crystal & case & functional & remark & result \\
\hline
amorphous HfO$_2$ with 6.7×10¹⁴ OH/cm² & butylsilane adsorbed, 1.19 nm² cell, gas at 10 Pa & transition-state theory on ωB97M-V//r2SCAN+rVV10 & not checked against measurements; one patch of a glass that a learned potential made & log10 of the equilibrium fractional coverage of the molecular (non-dissociated) precursor state at 250 °C, ignoring its reactions -4.9 \\
bare Cu(111) & HfCl4 adsorbed on a full inhibitor layer of thiophene (bound by thiophene → C4H3S* + ½ H2; 4.7 per nm²), 1.48 nm² cell & r2SCAN+rVV10 & not checked against measurements & molecular adsorption energy, E(surface + molecule) − E(surface) − E(molecule) -0.55 eV \\
clean TiN(100) & reaction MoO2Cl2 → MoO2Cl2* (between the inhibitors) at a full inhibitor layer of p-toluidine (bound by toluidine → C7H8N* + ½ H2; 5.6 per nm²), less one molecule per cell,, 1.78 nm² cell, gas at 10 Pa & transition-state theory on r2SCAN+rVV10 & not checked against measurements; from a constrained structure, not a true saddle; the top may be a constrained point on the way into the layer; with estimated vibrations & Arrhenius activation energy of the reaction from the adsorbed state at 400 °C 1.41 eV; log10 of the forward prefactor in s⁻¹ at 400 °C, with the adsorbed state as the initial state 10.9; log10[k(400 °C)/s⁻¹] for the adsorbed precursor state reacting 0.4; log10(k$_{rev}$/s⁻¹) at 400 °C -14.5; log10 of the reaction probability per impingement at T = 400 °C -12.8 \\
bare W(110) slab & ZrCl4 adsorbed on a full inhibitor layer of butanethiol (bound by BuSH → C4H9S* + ½ H2; 6.1 per nm²), less one molecule per cell,, 1.48 nm² cell, gas at 10 Pa & transition-state theory on rev-vdW-DF2//r2SCAN+rVV10 & not checked against measurements; it binds more strongly between the inhibitors; rates may be too high at low temperature; the reference layer relaxed to a lower form; with estimated vibrations & log10 of the equilibrium fractional coverage of the molecular (non-dissociated) precursor state at 250 °C, ignoring its reactions -9.5 \\
SiO$_2$ (amorphous, dried, strained exposed Si, 1.4 free OH/nm²) & reaction [C2H6N]* + Ru(tmm)(CO)3 → [C2H6N]Ru(tmm)(CO)2* + CO (Ru(tmm)(CO)3 = tricarbonyl(trimethylenemethane)ruthenium) at a full inhibitor layer of (dimethylamino)trimethylsilane (bound by SiMe3(NMe2) → SiC3H9* + C2H6N*; 0.7 per nm²), 1.45 nm² cell, gas at 10 Pa & transition-state theory on r2SCAN+rVV10 & not checked against measurements; an unconfirmed saddle; one patch of a glass that a learned potential made; the slab has a lower form; with estimated vibrations & log₁₀ of the net reaction rate per surface site (s⁻¹) at 150 °C, side reactions ignored -19.9; log₁₀ of the net reaction rate per surface site (s⁻¹) at 250 °C, side reactions ignored -16.3; log₁₀ of the net reaction rate per surface site (s⁻¹) at 350 °C, side reactions ignored -13.8 \\
Ru(0001) with a (2×2) overlayer of 0.25 ML O in hcp hollow sites & reaction HfCp(NMe2)3 → Hf(C5H5)(NMe2)2* + NMe2* (HfCp(NMe2)3 = (cyclopentadienyl)tris(dimethylamido)hafnium), 1.01 nm² cell, gas at 10 Pa & transition-state theory on r2SCAN+rVV10 & this method missed its lab check on sticking probabilities; crowded by its periodic images; the adsorbed molecule has a nearly broken bond & log10 of the forward prefactor in s⁻¹ at 250 °C, with the adsorbed state as the initial state 13.0; log10[k(250 °C)/s⁻¹] for the adsorbed precursor state reacting 11.0 \\